Calculations on the etch step (*Si)2(*SiF)SiF + Cl2(g) → (*Si)2SiClF + *SiClF (Cl2 breaking the Si-Si dimer bond) on F-Si(100) surface (2×1, 1 F on each dimer atom) (1.18 nm² surface cell) with r2SCAN+rVV10 (remark: the molecule's second half may instead land elsewhere or escape) yield a new Si-Cl bond length in the product, shorter of two of 2.03 Å and a Si-Cl bond length formed in the reaction, product geometry, longer of two of 2.03 Å.